DFT results

When Ti5Si3N (space group No. 193) is calculated with r²SCAN, the optical dielectric constant (real part, 633 nm) is 3.5 and the imaginary dielectric function ε2(633 nm) is 21.
When MnTeSe (space group No. 156) is calculated with r2SCAN+rVV10, the E_form is -0.5 eV per atom.
We ran r²SCAN on CrNb3Se6 (space group No. 1) and found that its 3d orbital population per Cr atom (occupied states) is 4.8, its centre of gravity of the occupied Cr 3d states with respect to the top of the valence band is -2.60 eV, its 4d orbital population per Nb atom (occupied states) is 4.1, its centre of gravity of the occupied Nb 4d states with respect to the top of the valence band is -2.64 eV, its 4p orbital population per Se atom (occupied states) is 4.4 and its centre of gravity of the occupied Se 4p states with respect to the top of the valence band is -3.52 eV.
We ran r²SCAN on Nb4CoGa (space group No. 124) and found that its absorptive part of the interband relative permittivity at 3 eV is 18 and its absorptive part of the interband relative permittivity at 5 eV is 11.
When Gd2MnCrO6 (space group No. 14) is calculated with r2SCAN+U, the absolute value of the nuclear quadrupole coupling constant of chromium is 12.3 MHz, the highest ν_NQR(Cr) is 6.21 MHz, the Mn-site Vzz is 5.58 ×10²¹ V/m², the electric field gradient asymmetry η at the manganese nucleus is 0.55, the absolute value of the nuclear quadrupole coupling constant of manganese is 44.6 MHz and the highest ν_NQR(Mn) is 12.7 MHz.
When FePd15Sn4 (space group No. 123) is calculated with r²SCAN, the size of the spin moment per iron atom with spin-orbit interaction included is 3.64 Bohr magnetons and the spin contribution to the total magnetic moment with SOC is 4.59 μB per formula unit.
We ran r²SCAN on Hf4SnSiC2 (space group No. 187) and found that its rigidity modulus is 104 GPa, its modulus of elasticity is 256 GPa, its ν is 0.23, its theoretical density is 11.2 g cm⁻³, its bulk modulus of elasticity is 159 GPa and its elastic anisotropy (universal index) is 0.09.
We ran r2SCAN+rVV10 on Cs2CdBr2F2 (space group I4/mmm) and found that its calculated minimum vertical gap between the valence and conduction bands is 3.82 eV.
We ran r²SCAN on CaY2Mg6 (space group No. 191) and found that its average net Bader charge per Ca atom is 1.18 e and its average net Bader charge per Y atom is 0.98 e.
When ScPdP (space group No. 11) is calculated with r²SCAN, the absorptive part of the interband relative permittivity at 3 eV is 16 and the absorptive part of the interband relative permittivity at 5 eV is 8.4.
We ran HSE06 on Ba2CuWO6 (space group C2/m) and found that its largest unsigned sphere-projected magnetic moment among copper sites is 0.74 Bohr magnetons.
We ran r²SCAN on ZnSnP4O12 (space group C2/c) and found that its calculated minimum vertical gap between the valence and conduction bands is 4.28 eV and its calculated electronic band gap Eg with SOC included is 4.06 eV.